A two-dimensional (2D) nanosheet of VPtSe3Te (Pm, monoclinic) (2 layers) was studied in LDA, where its magnetic moment equals 0.1 μB per atom.